{"formula": "gaseous ZrCpF3", "case": "name: (cyclopentadienyl)trifluorozirconium", "xc": "G0W0@ωB97X-D3(BJ)//ωB97X-D3(BJ)", "remark": "not checked against measurements", "negative of the energy of occupied level 13 relative to vacuum, counted from the highest, degenerate levels grouped [eV]": 34.5, "negative of the energy of occupied level 14 relative to vacuum, counted from the highest, degenerate levels grouped [eV]": 39.1}
{"formula": "gaseous nBuOH", "case": "name: 1-butanol", "xc": "G0W0@ωB97X-D3(BJ)//ωB97X-D3(BJ)", "remark": "not checked against measurements", "negative of the energy of occupied level 13 relative to vacuum, counted from the highest, degenerate levels grouped [eV]": 20.8, "negative of the energy of occupied level 14 relative to vacuum, counted from the highest, degenerate levels grouped [eV]": 23.4, "negative of the energy of occupied level 15 relative to vacuum, counted from the highest, degenerate levels grouped [eV]": 25.2, "negative of the energy of occupied level 16 relative to vacuum, counted from the highest, degenerate levels grouped [eV]": 31.8}
{"formula": "gaseous SiCl2(thf)", "case": "name: dichloro(tetrahydrofuran)silicon", "xc": "G0W0@ωB97X-D3(BJ)//ωB97X-D3(BJ)", "negative of the energy of occupied level 13 relative to vacuum, counted from the highest, degenerate levels grouped [eV]": 16.0, "negative of the energy of occupied level 14 relative to vacuum, counted from the highest, degenerate levels grouped [eV]": 16.4, "negative of the energy of occupied level 15 relative to vacuum, counted from the highest, degenerate levels grouped [eV]": 18.2, "negative of the energy of occupied level 16 relative to vacuum, counted from the highest, degenerate levels grouped [eV]": 18.7}
{"formula": "gaseous MoMe(CO)2", "case": "name: dicarbonyl(methyl)molybdenum", "xc": "G0W0@ωB97X-D3(BJ)//ωB97X-D3(BJ)", "remark": "not checked against measurements", "negative of the energy of occupied level 13 relative to vacuum, counted from the highest, degenerate levels grouped [eV]": 21.6, "negative of the energy of occupied level 14 relative to vacuum, counted from the highest, degenerate levels grouped [eV]": 33.4}
{"formula": "gaseous CrCp(NH2)", "case": "name: amido(cyclopentadienyl)chromium", "xc": "G0W0@ωB97X-D3(BJ)//ωB97X-D3(BJ)", "remark": "not checked against measurements", "negative of the energy of occupied level 13 relative to vacuum, counted from the highest, degenerate levels grouped [eV]": 13.8, "negative of the energy of occupied level 14 relative to vacuum, counted from the highest, degenerate levels grouped [eV]": 13.9, "negative of the energy of occupied level 15 relative to vacuum, counted from the highest, degenerate levels grouped [eV]": 15.4, "negative of the energy of occupied level 16 relative to vacuum, counted from the highest, degenerate levels grouped [eV]": 17.5, "negative of the energy of occupied level 17 relative to vacuum, counted from the highest, degenerate levels grouped [eV]": 18.0, "negative of the energy of occupied level 18 relative to vacuum, counted from the highest, degenerate levels grouped [eV]": 22.5}
{"formula": "gaseous IrCp(C2Me2)", "case": "name: (2-butyne)(cyclopentadienyl)iridium", "xc": "G0W0@ωB97X-D3(BJ)//ωB97X-D3(BJ)", "remark": "not checked against measurements", "negative of the energy of occupied level 13 relative to vacuum, counted from the highest, degenerate levels grouped [eV]": 14.7, "negative of the energy of occupied level 14 relative to vacuum, counted from the highest, degenerate levels grouped [eV]": 16.0, "negative of the energy of occupied level 15 relative to vacuum, counted from the highest, degenerate levels grouped [eV]": 17.7, "negative of the energy of occupied level 16 relative to vacuum, counted from the highest, degenerate levels grouped [eV]": 18.1, "negative of the energy of occupied level 17 relative to vacuum, counted from the highest, degenerate levels grouped [eV]": 21.4, "negative of the energy of occupied level 18 relative to vacuum, counted from the highest, degenerate levels grouped [eV]": 22.9}
{"formula": "gaseous TiCpMe", "case": "name: (cyclopentadienyl)(methyl)titanium", "xc": "G0W0@ωB97X-D3(BJ)//ωB97X-D3(BJ)", "remark": "not checked against measurements", "negative of the energy of occupied level 13 relative to vacuum, counted from the highest, degenerate levels grouped [eV]": 22.7, "negative of the energy of occupied level 14 relative to vacuum, counted from the highest, degenerate levels grouped [eV]": 27.1}
{"formula": "gaseous GaMe(OAc)", "case": "name: (acetato)(methyl)gallium", "xc": "G0W0@ωB97X-D3(BJ)//ωB97X-D3(BJ)", "remark": "not checked against measurements", "negative of the energy of occupied level 13 relative to vacuum, counted from the highest, degenerate levels grouped [eV]": 18.7, "negative of the energy of occupied level 14 relative to vacuum, counted from the highest, degenerate levels grouped [eV]": 22.1, "negative of the energy of occupied level 15 relative to vacuum, counted from the highest, degenerate levels grouped [eV]": 24.5, "negative of the energy of occupied level 16 relative to vacuum, counted from the highest, degenerate levels grouped [eV]": 26.0, "negative of the energy of occupied level 17 relative to vacuum, counted from the highest, degenerate levels grouped [eV]": 30.4, "negative of the energy of occupied level 18 relative to vacuum, counted from the highest, degenerate levels grouped [eV]": 33.6}
{"formula": "gaseous YH(NMe2)2", "case": "name: bis(dimethylamido)hydridoyttrium", "xc": "G0W0@ωB97X-D3(BJ)//ωB97X-D3(BJ)", "remark": "not checked against measurements", "negative of the energy of occupied level 13 relative to vacuum, counted from the highest, degenerate levels grouped [eV]": 31.7}
{"formula": "gaseous SiCl3(acac)", "case": "name: (acetylacetonato)trichlorosilane", "xc": "G0W0@ωB97X-D3(BJ)//ωB97X-D3(BJ)", "negative of the energy of occupied level 13 relative to vacuum, counted from the highest, degenerate levels grouped [eV]": 14.7, "negative of the energy of occupied level 14 relative to vacuum, counted from the highest, degenerate levels grouped [eV]": 15.2, "negative of the energy of occupied level 15 relative to vacuum, counted from the highest, degenerate levels grouped [eV]": 15.9, "negative of the energy of occupied level 16 relative to vacuum, counted from the highest, degenerate levels grouped [eV]": 16.0, "negative of the energy of occupied level 17 relative to vacuum, counted from the highest, degenerate levels grouped [eV]": 16.2, "negative of the energy of occupied level 18 relative to vacuum, counted from the highest, degenerate levels grouped [eV]": 16.6}
{"formula": "gaseous TaPhF4", "case": "name: tetrafluoro(phenyl)tantalum", "xc": "G0W0@ωB97X-D3(BJ)//ωB97X-D3(BJ)", "remark": "not checked against measurements", "negative of the energy of occupied level 13 relative to vacuum, counted from the highest, degenerate levels grouped [eV]": 15.7, "negative of the energy of occupied level 14 relative to vacuum, counted from the highest, degenerate levels grouped [eV]": 16.1, "negative of the energy of occupied level 15 relative to vacuum, counted from the highest, degenerate levels grouped [eV]": 16.3, "negative of the energy of occupied level 16 relative to vacuum, counted from the highest, degenerate levels grouped [eV]": 16.4, "negative of the energy of occupied level 17 relative to vacuum, counted from the highest, degenerate levels grouped [eV]": 16.9, "negative of the energy of occupied level 18 relative to vacuum, counted from the highest, degenerate levels grouped [eV]": 17.0}
{"formula": "gaseous FeCp(SiH3)(CO)", "case": "name: carbonyl(cyclopentadienyl)(silyl)iron", "xc": "G0W0@ωB97X-D3(BJ)//ωB97X-D3(BJ)", "remark": "not checked against measurements", "negative of the energy of occupied level 13 relative to vacuum, counted from the highest, degenerate levels grouped [eV]": 11.3, "negative of the energy of occupied level 14 relative to vacuum, counted from the highest, degenerate levels grouped [eV]": 11.4, "negative of the energy of occupied level 15 relative to vacuum, counted from the highest, degenerate levels grouped [eV]": 11.8, "negative of the energy of occupied level 16 relative to vacuum, counted from the highest, degenerate levels grouped [eV]": 11.9, "negative of the energy of occupied level 17 relative to vacuum, counted from the highest, degenerate levels grouped [eV]": 13.5, "negative of the energy of occupied level 18 relative to vacuum, counted from the highest, degenerate levels grouped [eV]": 13.9}
{"formula": "gaseous InCpMe", "case": "name: (cyclopentadienyl)(methyl)indium", "xc": "G0W0@ωB97X-D3(BJ)//ωB97X-D3(BJ)", "remark": "not checked against measurements", "negative of the energy of occupied level 13 relative to vacuum, counted from the highest, degenerate levels grouped [eV]": 21.8, "negative of the energy of occupied level 14 relative to vacuum, counted from the highest, degenerate levels grouped [eV]": 22.1, "negative of the energy of occupied level 15 relative to vacuum, counted from the highest, degenerate levels grouped [eV]": 23.8, "negative of the energy of occupied level 16 relative to vacuum, counted from the highest, degenerate levels grouped [eV]": 23.9, "negative of the energy of occupied level 17 relative to vacuum, counted from the highest, degenerate levels grouped [eV]": 26.6}
{"formula": "gaseous FeCl(CO)2", "case": "name: dicarbonylchloroiron", "xc": "G0W0@ωB97X-D3(BJ)//ωB97X-D3(BJ)", "remark": "not checked against measurements; a ground state's spin is unsure", "negative of the energy of occupied level 13 relative to vacuum, counted from the highest, degenerate levels grouped [eV]": 15.7, "negative of the energy of occupied level 14 relative to vacuum, counted from the highest, degenerate levels grouped [eV]": 16.0, "negative of the energy of occupied level 15 relative to vacuum, counted from the highest, degenerate levels grouped [eV]": 16.6, "negative of the energy of occupied level 16 relative to vacuum, counted from the highest, degenerate levels grouped [eV]": 16.7, "negative of the energy of occupied level 17 relative to vacuum, counted from the highest, degenerate levels grouped [eV]": 17.0, "negative of the energy of occupied level 18 relative to vacuum, counted from the highest, degenerate levels grouped [eV]": 20.0}
{"formula": "gaseous HfCl4(PH3)", "case": "name: tetrachloro(phosphine)hafnium", "xc": "G0W0@ωB97X-D3(BJ)//ωB97X-D3(BJ)", "remark": "not checked against measurements", "negative of the energy of occupied level 13 relative to vacuum, counted from the highest, degenerate levels grouped [eV]": 24.8}
{"formula": "gaseous WO2Br2", "case": "name: dibromodioxotungsten", "xc": "G0W0@ωB97X-D3(BJ)//ωB97X-D3(BJ)", "remark": "not checked against measurements", "negative of the energy of occupied level 13 relative to vacuum, counted from the highest, degenerate levels grouped [eV]": 24.8, "negative of the energy of occupied level 14 relative to vacuum, counted from the highest, degenerate levels grouped [eV]": 28.9}